DFT results

K2CAs2 (I4/mmm) was studied in HSE06, where its computed bandgap equals 1.88 eV.
Hf6GaN (R-3) was studied in r²SCAN, where its formation energy equals -0.60 eV atom⁻¹.